First-principles data

Compound & Space group & Functional & one-shot GW bandgap before subtracting the exciton binding energy [eV] \\
\hline
trigonal SrMg2N2 & P-3m1, No. 164 & G₀W₀@r2SCAN, before the exciton & 3.41 \\
trigonal Mg2ZnO3 & P-3m1, No. 164 & G₀W₀@r2SCAN, before the exciton & 5.93 \\